harmonic transition-state theory on rev-vdW-DF2 gives the reaction SiH2I2* → SiH2I* + I* on Si-terminated C54-TiSi2(111) precovered with 3.7 N(CH3)2 per nm² (1.36 nm² cell) (remark: this method missed its lab check on clean surfaces' barriers; it may split as it lands; the layer rearranges into a higher form than its reference, and a lower one may exist) a log10 of the forward rate constant in s⁻¹ (200 °C) of 5.8, a log10 of the forward rate constant in s⁻¹ (300 °C) of 7.0 and a log10 of the forward rate constant in s⁻¹ (400 °C) of 7.8.

PBEsol on HSE06 geometries predicts that an O vacancy (charge +2; 3.7 Å into the amorphous HfO2 from the interface; nearest its centre are O at 0.6 Å, Hf at 1.9 Å and Hf at 2.1 Å) in a stack of a-HfO2/a-InGaZn4O7 stack (remark: atoms' shifts narrowly missed their lab check; one small model of the interface; includes a wider rearrangement of the stack; atoms move off their sites; the defect has rebonded away from its first site) has an initial-state O 1s binding-energy shift caused by the defect (one atom 2.7 Å from the defect's centre) of 0.54 eV, an initial-state O 1s binding-energy shift caused by the defect (one atom 2.8 Å from the defect's centre) of 0.27 eV, an initial-state O 1s binding-energy shift caused by the defect (one atom 2.9 Å from the defect's centre) of 0.24 eV, an initial-state O 1s binding-energy shift caused by the defect (one atom 3.1 Å from the defect's centre) of 0.42 eV, an initial-state O 1s binding-energy shift caused by the defect (one atom 3.3 Å from the defect's centre) of 0.04 eV and an initial-state Hf 4f binding-energy shift caused by the defect (one atom 3.4 Å from the defect's centre) of 0.27 eV.

r²SCAN+rVV10 gives a Pca2_1 HfO2 (111) slab in vacuum (6 cation layers) (polar c axis, 1 OH⁻ and 1 H⁺ on the positive and negative faces respectively, doping 2 Al_Hf and 1 O vacancy per 45 Å², dopants in the slab center) (remark: not checked against measurements; the doped film is only metastable) a mean change on doping in the bond vectors of cation layer 1 (counted from the polarization's positive face) of 0.02 Å, a mean change on doping in the bond vectors of cation layer 2 (counted from the polarization's positive face) of 0.08 Å, a mean change on doping in the bond vectors of cation layer 3 (counted from the polarization's positive face) of 0.56 Å, a mean change on doping in the bond vectors of cation layer 4 (counted from the polarization's positive face) of 0.53 Å, a mean change on doping in the bond vectors of cation layer 5 (counted from the polarization's positive face) of 0.26 Å and a mean change on doping in the bond vectors of cation layer 6 (counted from the polarization's positive face) of 0.08 Å.

r²SCAN gives an O-for-P substitution next to antisite P on the In sublattice in zinc-blende InP (charge +1, C3v symmetry, local vibrational mode: the 5th highest of 7 found about its light atoms, in a phonon gap) (remark: its lab check passed, but had no case like this; further local modes may be missing) a harmonic wavenumber of 221 cm-1 and a harmonic wavenumber (¹⁸O in place of ¹⁶O at the defect's O) of 211 cm-1.

PBEsol on HSE06 geometries gives C on Si's site next to Ge on Si's site in β-Si3N4 [P63/m] (charge -1, spin 1/2, about C1 symmetry, nucleus: Ge with 4 N at 1.81 to 1.88 Å, part of the defect, 3.02 Å from the atom with the most spin) a quadrupole coupling eQVzz/h of ⁷³Ge of 14.5 MHz and a net spin on the atom (in its Voronoi cell) of 0.053 electrons.

r²SCAN on HSE06 geometries gives an Al-for-Ge substitution next to an Y-for-Ge substitution in quartz-type GeO2 (charge -1, spin 1/2, about C1 symmetry, nucleus: Al with 4 O at 1.72 to 1.81 Å, part of the defect, 1.81 Å from the atom with the most spin) (remark: the isotropic part lacks core polarization) an isotropic ²⁷Al hyperfine coupling a of -29.9 MHz and an axial ²⁷Al hyperfine coupling b (A∥ = a + 2b) of 1.06 MHz.

PBEsol (partly with r²SCAN force constants) + T-matrix and Boltzmann transport predicts that a P-for-O substitution in baddeleyite-type HfO2 (O(3-fold) site, -1 charge state, off-centre P relaxation, no phonon scattering by free carriers, defect density 1×10²⁰ cm⁻³, 300 K, single-mode RTA) (remark: the same calculation in r2SCAN missed its lab check on dopants that give free carriers; the defect's scattering is probably a little low; the host's anharmonic force constants fit less well than usual) has a phonon frequency (below which 50% of the heat is carried) of 2.0 THz and a phonon mean free path (below which 50% of the heat is carried) of 35 nm.

HISS predicts that a F-for-O substitution in cubic Y2O3 (spin magnetic moments of 1 and 0 μB in charge states 0 and -1, respectively, metastable in charge state 0) (remark: it has rearranged away from the named sites; such barriers missed their lab check, and real ones can be far lower) has a classical capture barrier from the configuration-coordinate curves (electron capture at charge 0) of 0.02 eV and a Marcus capture barrier (electron capture at charge 0) of 0.01 eV.

rev-vdW-DF2 predicts that surface decomposition of MoCl4* to MoCl3* + Cl* on the Si termination of Mo5Si3(110) (remark: this method missed its lab check; a bond is so stretched that an adsorbate may be little more than its pieces; the path may not begin at the reactant's pose; it probably has a faster way to split) has an activation barrier from the adsorbed reactant of 0.02 eV.

G0W0@ωB97X-D3(BJ)//ωB97X-D3(BJ) predicts that gaseous W(CO)5(NMe3) (name: pentacarbonyl(trimethylamine)tungsten) (remark: not checked against measurements) has a binding energy of occupied level 13 (counted from the highest, with levels of like energy grouped) of 15.3 eV, a binding energy of occupied level 14 (counted from the highest, with levels of like energy grouped) of 15.6 eV, a binding energy of occupied level 15 (counted from the highest, with levels of like energy grouped) of 15.9 eV, a binding energy of occupied level 16 (counted from the highest, with levels of like energy grouped) of 17.0 eV, a binding energy of occupied level 17 (counted from the highest, with levels of like energy grouped) of 17.4 eV and a binding energy of occupied level 18 (counted from the highest, with levels of like energy grouped) of 17.6 eV.

r²SCAN-D4/SMD//B3LYP-D4 predicts that Si–N bond rupture upon HF attack on the silicon nitride model compound Si(NH2)2(OH)-NHSiH3 in aqueous media (associative attack at 1 molar etchant, with 4 more water molecules included explicitly) (remark: this method missed its lab check) has a Gibbs energy of the reactant complex relative to the separated reactants (25 °C) of -9.5 kJ/mol, a Gibbs energy of the first transition state relative to the separated reactants (Si-F forms, 25 °C) of 4.7 kJ/mol, a Gibbs energy of the first intermediate relative to the separated reactants (adduct, 25 °C) of -49.3 kJ/mol, a Gibbs energy of the second transition state relative to the separated reactants (H transfer, 25 °C) of -4.7 kJ/mol, a Gibbs energy of the second intermediate relative to the separated reactants (adduct, 25 °C) of -5.8 kJ/mol and a Gibbs energy of the third transition state relative to the separated reactants (2 H transfers, 25 °C) of -3.9 kJ/mol.

r²SCAN predicts that an O atom (bonded to 3 In; 2.77 Å from the defect) at an O vacancy with one H 2.7 Å away (charge -1; as H on metal; the missing O was bonded to 3 In and 1 Zn; the metals nearest to the vacant site are In at 1.5 Å, In at 2.1 Å, Zn at 2.2 Å, In at 2.4 Å and In at 3.7 Å) in amorphous In-Zn-O with In:Zn = 2:1 (remark: not checked against measurements; a learned potential made the glass; it may ionize in a larger cell; metals trap two of the electrons, and in HSE06 such forms are almost never as stable as charge +1; without the cell's charged background, about 0.2 eV higher per unit of positive charge; with the core hole its sign may differ) has an initial-state O 1s binding-energy shift (relative to its element's mean in the defect-free film) of -0.16 eV and an initial-state O 1s binding-energy shift (relative to the same atom without the defect) of 0.14 eV.

rev-vdW-DF2 gives the reaction CH3CH(CH3)OH* → CH3CH(CH3)O* + H* on Ru(0001) precovered with 3.1 Me-amd per nm² (1.59 nm² cell, Me-amd: N,N'-dimethylacetamidinate) a O-H distance in the transition state (breaking bond) of 1.39 Å, a magnitude of the transition state's imaginary frequency (rigid slab) of 1089 cm-1, a net Bader charge on the adsorbate in the transition state of -0.43 e and a zero-point correction to the forward barrier of -0.21 eV.

r²SCAN on r²SCAN+rVV10 geometries gives an N atom (in a molecule with no bond to the surface; bonded to 2 C and Mo; one of 4 alike) of intact adsorbed Mo(NMe2)4 on hydroxylated α-cristobalite SiO2(101) (single silanols, 4.9 OH/nm²) (coverage 0.61 × 10¹⁴ cm⁻²) a Bader charge of N (ground state) of -1.17 e, a Bader charge of N (with the core hole, counting its charge) of -1.16 e, an adsorbate's gain of Bader electrons with the core hole (which overstates the charge transfer) of 0.06 and a range of the initial-state N 1s shifts over the like atoms (highest less lowest) of 0.25 eV.

ωB97M-V/SMD//B3LYP-D4 gives the aqueous cleavage of the Si-N bond of Si(OSiH3)(NH2)2-NHSiH3 (a cluster model of silicon oxynitride) by water (helped by NH3) (3 further explicit waters, etchant at 1 mol/L, associative path) (remark: this method missed its lab check) an electronic energy of the product complex relative to the separated reactants of -103.8 kJ/mol.

PBEsol on HSE06 geometries gives a Be-for-Al substitution in alpha-Al2O3 (charge 0, spin 1/2, about C1 symmetry, nucleus: O with 3 Al at 1.87 to 2.00 Å, with the most spin) an isotropic ¹⁷O hyperfine coupling a of -24.7 MHz, an axial ¹⁷O hyperfine coupling b (A∥ = a + 2b) of -84.0 MHz, a quadrupole coupling eQVzz/h of ¹⁷O of -7.91 MHz and a net spin on the atom (in its Voronoi cell) of 0.544 electrons.

r²SCAN with half a core hole gives an O atom (neighbours Ga at 1.87 Å (which has 4 O), In at 2.00 Å (4 O), In at 2.25 Å (5 O); 2.16 Å from the defect) at an O vacancy (charge +2; the missing O was bonded to 3 In and 1 Ga; nearest metals In at 2.3 Å, Ga at 2.4 Å, In at 2.6 Å, In at 2.8 Å and In at 3.8 Å) in amorphous In-Ga oxide (In:Ga = 1:1) (1 eV broadening, energy scale calibrated to ZnO's measured peak) (remark: not checked against measurements; a learned potential made the glass) a peak cross-section of the O K-edge absorption (1st of 4 peaks) of 0.86 Mb, a peak cross-section of the O K-edge absorption (2nd of 4 peaks) of 1.02 Mb, a peak cross-section of the O K-edge absorption (3rd of 4 peaks) of 0.79 Mb and a peak cross-section of the O K-edge absorption (4th of 4 peaks) of 0.44 Mb.

HISS + one-dimensional multiphonon theory with HSE06 coupling gives a Ge substitutional next to a S substitutional in diamond cubic Si (spin magnetic moments of 0 and 1 μB in charge states +2 and +1, respectively) (remark: the carrier changes its orbital on the way; other routes probably dominate; such values missed their lab check badly, and real capture can be far faster) a direct multiphonon capture cross-section at 300 K (hole capture at charge +1) of 4.8e-22 cm².

DD-PBE0 on HSE06 geometries gives a Sn-for-P substitution in cubic GaP (charge +1, spin 1, about C3v symmetry, nucleus: P with 4 Ga at 2.34 to 2.38 Å, 3.88 Å from the atom with the most spin, mean of 6 alike) (remark: the ground state is unsure) a net spin on the atom (in its Voronoi cell) of 0.069 electrons.

RPBE on r²SCAN geometries gives V migration by the interstitial mechanism in Ta2AlC [P63/mmc] (remark: not checked against measurements) a migration barrier (within the (001) plane) of 0.87 eV, a upper bound on the migration barrier (in all three dimensions) of 5.51 eV and a solution energy at the highest saddle (against bulk V) of 3.33 eV.

ωB97M-V//ωB97X-D3(BJ) predicts that the gas-phase dissociation HfH(NMe2)3⁺ → HfH(NMe2)2 + NMe2⁺ (rearranged) (remark: not checked against measurements) has a dissociation energy at 0 K of 2.67 eV.

r²SCAN+rVV10//rev-vdW-DF2 gives N(CH3)3 adsorbate on Ni2Al3(10-11), Al-terminated (remark: the same calculation in rev-vdW-DF2 missed its lab check on binding energies) a harmonic free energy of adsorption at 10 Pa (200 °C) of 0.10 eV, a harmonic free energy of adsorption at 10 Pa (300 °C) of 0.35 eV and a harmonic free energy of adsorption at 10 Pa (400 °C) of 0.60 eV.

r²SCAN+rVV10 on rescaled r²SCAN geometries gives the bound B–vacancy pair, with the vacancy on the Si site, in tetragonal Mo1 Si2 [I4/mmm, no. 139] (B coordinated by 5 Si and 5 Mo, vacancy formation energy included, B referenced to α-rhombohedral boron and removed Si to elemental Si) (remark: not checked against measurements; vacancy energies converge slowly with the cell's size in this crystal) a solution energy (without zero-point energy) of 1.66 eV.

GGA-PBEsol predicts that the band of the antisymmetric C-H stretch of CH3 bonded to Ga and Mo (one mode per cell) at the reacting site after the step GaMe3 → GaMe2* + Me* on pristine Mo(110) (1.1 nm² supercell) (remark: not checked against measurements; the product may have lower forms) has an infrared intensity (per cell, field normal to the surface) of 0.1 km/mol.

RPBE on rescaled r²SCAN geometries predicts that a free-standing 2.92 nm thick (110) film of PtAl2 [Fm-3m] (14 atomic layers, 300 K, current along [001]) (remark: not checked against measurements) has a ballistic conductance per width of 26.0 G₀/nm, a ballistic conductance per cross-sectional area of 0.680 ×10¹⁵ S/m², a ratio to the bulk's ballistic conductance per area of 0.757 and a ratio to the bulk's conductivity (at the same constant relaxation time) of 0.554.

TASK gives an N vacancy near the interface of Si3N4 on the polar faces of GaN (amorphous Si3N4 on GaN(000-1) (N face), interface no. 2, 1.8 Å from the interface into the Si3N4, site with 3 Si nearest neighbours) (remark: one site in one model; shallow levels aren't counted) a stable charge with the Fermi level at the VBM of GaN of 3 e and a stable charge with the Fermi level at the CBM of GaN of -1 e.

HSE06 on r²SCAN geometries predicts that an O atom (bonded to 3 Ga; 3.37 Å from the defect) at an O vacancy holding one H (charge +1; as H on metal; the missing O was bonded to 2 Ga and 1 Zn; nearest metals Ga at 1.6 Å, Zn at 2.3 Å, Ga at 2.8 Å, Ga at 2.8 Å and Ga at 3.2 Å) in amorphous Ga-Zn oxide (Ga:Zn = 5:1) (remark: such values missed their lab check; a learned potential made the glass) has a quadrupole coupling C_Q of ¹⁷O of 4.47 MHz.

HSE06 on r²SCAN geometries gives an O atom (bonded to 1 In, 1 Ga and 2 Zn; 3.99 Å from the defect) at interstitial H (charge +1; as a hydroxyl; nearest metals In at 2.4 Å, Zn at 2.4 Å, Zn at 2.5 Å, Zn at 2.6 Å and Zn at 2.7 Å) in amorphous In-Ga-Zn oxide (In:Ga:Zn = 2:1:3) (remark: such values missed their lab check; a learned potential made the glass) a quadrupole coupling C_Q of ¹⁷O of 2.44 MHz.

DD-RSH-CAM predicts that Co in an interstitial position in γ-InSe [R3m, no. 160] (remark: a lower state may be missing; this method missed its lab check on levels) has a zero phonon line (hole capture at charge +1) of 1.05 eV, a relaxation energy (hole capture at charge +1) of 0.19 eV, an emission peak if radiative (hole capture at charge +1) of 0.86 eV and an emission width at 300 K (hole capture at charge +1) of 0.24 eV.

DD-PBE0 on HSE06 geometries predicts that a Cd-for-Ga substitution next to an In-for-Ga substitution in wurtzite GaN (charge +1, spin 1, about C1 symmetry, nucleus: Ga with 4 N at 1.93 to 1.94 Å, 3.89 Å from the atom with the most spin) has a net spin on the atom (in its Voronoi cell) of -0.005 electrons.

ωB97M-V/C-PCM//B3LYP-D4 gives NH3-mediated hydrolytic cleavage of the Si–Si bond of the silicon model cluster Si(SiH3)3-SiH3 in water (associative attack at 1 molar etchant, with 3 more water molecules included explicitly) (remark: this method missed its lab check; in ωB97M-V/SMD it lies below a neighboring minimum, so is no barrier from that side) a Gibbs energy of the third transition state relative to the separated reactants (H transfer, 25 °C) of 95.6 kJ/mol.

ωB97M-V/SMD//B3LYP-D4 predicts that HF-mediated Si–O bond scission in the SiO2 model cluster Si(OH)3-OSi(OH)3 in water (no extra explicit H2O, [etchant] = 1 M, associative mechanism) (remark: this method missed its lab check) has an electronic energy of the reactant complex relative to the separated reactants of -36.1 kJ/mol, an electronic energy of the first transition state relative to the separated reactants (Si-F forms and H transfer) of 42.3 kJ/mol, an electronic energy of the intermediate relative to the separated reactants (adduct) of -46.4 kJ/mol, an electronic energy of the second transition state relative to the separated reactants (Si-O breaks and H transfer) of 47.4 kJ/mol and an electronic energy of the product complex relative to the separated reactants of -55.1 kJ/mol.